First-principles data

| Crystal | Symmetry | Theory | Heat of formation [eV per atom] |
|---|---|---|---|
| Bi1 O4 Sm1 | P2$_1$/c, monoclinic | r²SCAN | -2.13 |
| O5 Sr3 Zr1 | Pnma, orthorhombic | r²SCAN | -3.27 |
| C1 O4 Zr1 | Pnma, orthorhombic | r2SCAN+rVV10 | -2.52 |
| Al1 O5 Sc1 Si1 | P2$_1$/c, monoclinic | r²SCAN | -3.38 |
| Ba1 La2 Mn1 O6 | Cm, monoclinic | r2SCAN+U | -3.03 |
| As3 Au1 Si1 Sn2 | Pc, monoclinic | r2SCAN+rVV10 | -0.05 |
| Au2 In1 Si3 Sn2 | Pmma, orthorhombic | r²SCAN | 0.08 |
| Rb3 S4 V1 | I-43m, cubic | r2SCAN+rVV10 | -1.33 |